C16H24F4CuN2 in C2
functional: N12
remark: doubtful
mh* (harmonic average over directions): 8.060 mₑ

Zn3Cd3Se5Te in P3m1, -0.8% biaxial strain in the (0001) plane
functional: r2SCAN meta-GGA
remark: doubtful: two programs disagree under PBEsol
mh* (harmonic average over directions): 0.308 mₑ

HfO2 in Pbcn
functional: r2SCAN meta-GGA
remark: doubtful
mh* (harmonic average over directions): 2.763 mₑ

B2 CsBr
functional: WC
remark: doubtful
mh* (harmonic average over directions): 1.326 mₑ

MnCuNaSe2 in Cm
functional: r2SCAN meta-GGA
remark: doubtful
mh* (harmonic average over directions): 0.444 mₑ

C4H11NO2 in P21/c, at 1.5 GPa
functional: r2SCAN-L
mh* (harmonic average over directions): 1.497 mₑ

GaAl3BP5 in Cm, +2% uniaxial strain along [001]
functional: DFT (PBEsol)
mh* (harmonic average over directions): 0.295 mₑ
strain energy: 2.531 meV per atom
uniaxial tensile stress (negative in compression): 2.267 GPa

C4H4N2O3 in P-1, at 3 GPa
functional: r2SCAN+D4
mh* (harmonic average over directions): 2.914 mₑ